Computed values

With r²SCAN, we obtain for Ga9Pd2Yb3 (No. 71) a mean Bader basin volume (Yb) of 16.0 Å³, a mean Bader basin volume (Pd) of 19.8 Å³ and a mean Bader basin volume (Ga) of 18.1 Å³.
Calculations on Ag4Mg5Ca2 (No. 69) with r²SCAN yield a mean Bader basin volume (Ca) of 16.9 Å³, a mean Bader basin volume (Mg) of 10.9 Å³ and a mean Bader basin volume (Ag) of 42.6 Å³.
With r2SCAN+rVV10, we obtain for CuC8H16S4Br (No. 79) a mean Bader basin volume (Cu) of 13.8 Å³, a mean Bader basin volume (C) of 8.7 Å³, a mean Bader basin volume (H) of 5.9 Å³, a mean Bader basin volume (S) of 21.8 Å³ and a mean Bader basin volume (Br) of 38.2 Å³.
With r²SCAN, we obtain for RuCuCsF6 (No. 15) a mean Bader basin volume (Cs) of 37.9 Å³, a mean Bader basin volume (Cu) of 8.9 Å³, a mean Bader basin volume (Ru) of 12.2 Å³ and a mean Bader basin volume (F) of 14.1 Å³.
With r²SCAN, we obtain for IrRuMg2P2 (No. 72) a mean Bader basin volume (Mg) of 6.0 Å³, a mean Bader basin volume (Ru) of 16.9 Å³, a mean Bader basin volume (Ir) of 19.9 Å³ and a mean Bader basin volume (P) of 22.6 Å³.
With r²SCAN, we obtain for W3PaRb2O12 (No. 166) a mean Bader basin volume (Rb) of 30.6 Å³, a mean Bader basin volume (Pa) of 15.9 Å³, a mean Bader basin volume (W) of 8.8 Å³ and a mean Bader basin volume (O) of 15.6 Å³.
With r2SCAN+rVV10, we obtain for BiAs3 (No. 25) a mean Bader basin volume (Bi) of 26.4 Å³ and a mean Bader basin volume (As) of 24.8 Å³.
Calculations on La3Ga8Al3 (Immm) with r²SCAN yield a mean Bader basin volume (La) of 22.6 Å³, a mean Bader basin volume (Ga) of 20.9 Å³ and a mean Bader basin volume (Al) of 16.6 Å³.